DFT results

Calculations on Co5 Fe4 [I4/mmm] with DFT-r2SCAN yield a density of states within about 0.4 eV of the Fermi energy of 0.563 states/eV per atom, a spin polarisation near the Fermi level of -53.53 % and a maximum local spin moment of 2.986 μ_B.

Calculations on the (0 1 0) face of ordered In0.25Ga0.75P0.25Sb0.75 [P1] (film thickness 6.4 Å) with DFT-r2SCAN yield a CBM depth below vacuum of 4.6 eV.

Calculations on the (11-20) surface of LaAuAs [P63/mmc] (4.4 Å film) with DFT-HSE06 (remark: doubtful: it includes the strain energy of another functional's geometry) yield a surface energy σ of 0.9 J/m2.

Calculations on Ge3 La8 Se5 [R-3m] with DFT-HSE06 yield a density of states within about 0.4 eV of the Fermi energy of 0.236 states/eV per atom.

Calculations on the point defect In_Ru in RuB2 (ruthenium diboride) [Pmmn] (1-in-8 replacement) with DFT-r2SCAN yield an a of 2.873 Å, a cell parameter along the b axis of 4.707 Å, a length of lattice vector c of 4.111 Å, an average distance from the dopant site to its 8 nearest neighbors of 2.359 Å and a relative change in volume per atom of 3.202 %.

Calculations on the point defect P_Se (site 3 of 7) in ordered Ga0.625Al0.375Se0.875S0.125 [P3m1] (14.3% P-doped) with HSE06+D3(BJ) yield a calculated HOMO-LUMO energy gap ΔEHL of 0.000 eV.

With MS-PBEl, we obtain for the (0 0 1) face of NP-LaPdSn (film thickness 15.8 Å) a work function of 2.9 eV.

With DFT-PBEsol, we obtain for the (100) surface of Ti3Sn2N5 [C2/m] (15.0 Å film) a calculated VBM–CBM gap of 0.0 eV.

Calculations on Pd4Ni4Sn3Ge [Cm] with DFT-HSE06 (remark: doubtful: it relaxed to a cell whose proportions differ from the given one's by over 8%) yield an atomic volume of 15 Å^3/atom.

Calculations on the point defect Ni_Cu (site 2 of 2) in Cu3 Zn1 [I4/mmm] (1-in-24 replacement) with r2SCAN+rVV10 yield a substitution energy E_sub of -0.1 eV.

Calculations on Pd1 Pt2 Si4 [R-3m] with HSE12s yield a density of states within about 0.4 eV of the Fermi energy of 0.254 states/eV per atom.

With DFT-r2SCAN, we obtain for a neutral Sn vacancy in La3Rh2PtSn3 [P31m] (27-atom cell, from the pure elements) a formation enthalpy of 2.2 eV.

With r2SCAN+D4, we obtain for a two-dimensional structure of Se1 Te2 [R3m] (number of layers: 2) an energy of cleavage of 0.3 J/m2.

With DFT-r2SCAN, we obtain for the point defect Pt_Ge in chalcopyrite cadmium germanium phosphide [I-42d] (1-in-8 replacement) an a of 5.775 Å, a length of lattice vector c of 10.75 Å, an average distance from the dopant site to its 4 nearest neighbors of 2.295 Å and a relative change in volume per atom of -0.270 %.

Calculations on the (100) surface of Sc2Cu2Sn [Cmmm] (8.3 Å film) with DFT-r2SCAN yield a work function of 4.2 eV.

Calculations on the (1 1 0) face of Co1 Fe3 Pt4 [P4/mmm] (film thickness 3.8 Å) with WC yield a total magnetic moment per atom of 1.7 μB/atom.

With DFT-PBEsol, we obtain for Ag1 In1 Sr1 [P-62m] a formation energy from the elements of -0.4 eV/atom.

With HISS, we obtain for the point defect V_O× in Ni1 O2 Te1 [R-3m] (cell size N_atoms = 32) a net spin magnetization integrated over the cell of 1.379 μ_B and a maximum local spin moment of 1.760 μ_B.

Calculations on Pd1 Rh5 Y6 [Cmmm] with DFT-PBEsol yield a formation energy from the elements of -0.8 eV/atom.

With DFT-r2SCAN, we obtain for K substituting for Ba in Ba3Mg4Zn4 [I-42m] (1 in 9) a substitution energy E_sub of 0.9 eV.

With HSEsol, we obtain for the (11-20) face of Bi1 In1 Se2 [R3m] (film thickness 8.4 Å) an IP of 5.0 eV.

Calculations on Ba1 Ca1 La2 Rh1 [P4/mmm] with DFT-PBEsol yield a density of states within about 0.4 eV of the Fermi energy of 1.138 states/eV per atom.

With WC, we obtain for the (1 0 0) face of Au1 In2 Pd2 [P4/mbm] (film thickness 11.1 Å) a calculated VBM–CBM gap of 0.0 eV.

Calculations on Pd1 Te8 Ti1 Zr2 [Pm] with optB88-vdW yield a density of states within about 0.4 eV of the Fermi energy of 0.484 states/eV per atom.

Calculations on the (1 0 0) face of Ba4 Ga1 O1 [Pmn21] (film thickness 10.6 Å) with vdW-DF3-opt2 yield a density of states within about 0.2 eV of the Fermi energy of 0.777 states/eV per atom.

Calculations on a neutral Si vacancy in Sc4SiAsS2 [P2/m] (32-atom cell) with DFT-r2SCAN yield a density of states within about 0.4 eV of the Fermi energy of 0.333 states/eV per atom.

Calculations on the (0 0 1) face of Ca1 Co1 F4 [I41/a] (film thickness 8.2 Å) with r2SCAN+rVV10 yield a maximum local spin moment of 2.631 μ_B.

With MACE-MPA-0 (machine-learned potential), we obtain for Ir8 Pt1 [I4/mmm] a K0 of 410 GPa.

Calculations on the (11-20) face of Br2 Li4 N1 Na1 [R-3m] (film thickness 3.8 Å) with DFT (LDA) (remark: doubtful: it includes the strain energy of another functional's geometry) yield a surface energy σ of 0.3 J/m2.

With SCAN+rVV10, we obtain for the point defect Mn_Sc in Pt2 Sc1 Y1 [Fm-3m] (1-in-8 replacement) (remark: doubtful: it includes the strain energy of another functional's geometry) a substitution energy E_sub of 1.7 eV.

Calculations on the point defect Sr_Ca× (site 3 of 3) in Ag6 Ca5 Sr1 [P2/m] (cell size N_atoms = 24) with r2SCAN+rVV10 yield a density of states within about 0.4 eV of the Fermi energy of 0.655 states/eV per atom.

Calculations on the (10-10) face of Ba1 Sb1 Tl1 [P63mc] (film thickness 16.7 Å) with WC yield a CBM depth below vacuum of 2.4 eV.